DFT results

| compound | symmetry | system | theory | result |
|---|---|---|---|---|
| Zr₂Mo₂C₃Si | P6₃mc | +0.75% [11̄00] uniaxial strain | r2SCAN | unit cell dimension a 3.222 Å; cell length c 23.09 Å; theoretical density 7.046 g/cm3; average nearest-neighbor distance ⟨dNN⟩ 2.262 Å; smallest first-neighbour distance of molybdenum 2.163 Å; maximum first-shell Mo–neighbour separation r_max 2.243 Å |
| Al₄AsN₃ | P4̄3m | - | PBEsol | formation energy from the elements -0.87 eV atom⁻¹ |
| WTiSe₃Te | P3m1 | - | rev-vdW-DF2 | V/N 22.3 Å³/atom |
| NbRuRhCo | Pmmm | +3% isotropic strain within the (001) plane | PW91 | calculated band gap 0.00 eV |
| cubic perovskite YAlO₃ | Pm3̄m | - | BLYP | calculated lowest direct bandgap 3.568 eV |
| Cs2PbGeBr6 | P4/mmm | - | HSE03 | calculated band gap 1.55 eV |
| Ru₂IrNiAl₄ | R3̄m | - | LDA | V/N 12.6 Å³/atom |
| Cd2Zn2S3Te | P3m1 | - | r2SCAN | V/N 24.5 Å³/atom |